When anosovite-type tantalum(V) nitride ([100] axis strained by +3%, remaining dimensions unchanged) is calculated with r2SCAN, the mean distance to the nearest neighbour is 2.021 Å, the shortest distance from N to its first shell of neighbours is 1.959 Å and the longest distance from N to its first shell of neighbours is 2.278 Å. We ran HSE06 on CsSrCO3F (P-6m2) (-3% biaxial strain in the (11-20) plane, other dimensions held) and found that its mean distance to the nearest neighbour is 1.842 Å, its shortest distance from Sr to its first shell of neighbours is 2.403 Å and its longest distance from Sr to its first shell of neighbours is 2.707 Å.